Calculated properties

When interstitial H in amorphous In-Ga oxide (In:Ga = 1:5) (mean over sites) is calculated with DD-PBE0 + transition-state theory with r²SCAN prefactors (remark: a learned potential made the glass; not checked against measurements; in r2SCAN it would probably ionise first at some sites), the log10(rate/s⁻¹) at T = 100 °C, metal-bound H hopping to another metal by the lowest-barrier path, charge -1 is 2.0.
We ran HSE06 (relaxed in HSE06) + transition-state theory with r²SCAN prefactors on H interstitial in 1:2:4 (Al:Sn:Zn) amorphous Al-Sn-Zn oxide (site-averaged) (remark: a learned potential made the glass; not checked against measurements; in r2SCAN it would probably ionise first at some sites; leaves out hops that are too fast for the theory, which lowers the mean) and found that its log10(rate/s⁻¹) at T = 100 °C, metal-bound H hopping to another metal by the lowest-barrier path, charge -1 is 2.6, its log10(rate/s⁻¹) at T = 250 °C, metal-bound H hopping to another metal by the lowest-barrier path, charge -1 is 5.6 and its log10(rate/s⁻¹) at T = 400 °C, metal-bound H hopping to another metal by the lowest-barrier path, charge -1 is 7.2.
We ran HSE06 (relaxed in HSE06) + transition-state theory with r²SCAN prefactors on F_O in amorphous In-Ga oxide (In:Ga = 2:1) (site-averaged) (remark: a learned potential made the glass; not checked against measurements; a lower hop is often missed; one hop doesn't show how mobile it is) and found that its log₁₀ of the minimum-barrier F site-to-site hop rate (per s), charge +1, at 100 °C is -5.8, its log₁₀ of the minimum-barrier F site-to-site hop rate (per s), charge +1, at 250 °C is -0.3 and its log₁₀ of the minimum-barrier F site-to-site hop rate (per s), charge +1, at 400 °C is 2.7.
We ran r²SCAN + transition-state theory on Cl_O in amorphous In-Zn oxide (In:Zn = 1:2) (site-averaged) (remark: a learned potential made the glass; not checked against measurements; a lower hop is often missed; one hop doesn't show how mobile it is) and found that its log₁₀ of the minimum-barrier Cl site-to-site hop rate (per s), charge +1, at 100 °C is -13.0, its log₁₀ of the minimum-barrier Cl site-to-site hop rate (per s), charge +1, at 250 °C is -5.5 and its log₁₀ of the minimum-barrier Cl site-to-site hop rate (per s), charge +1, at 400 °C is -1.4.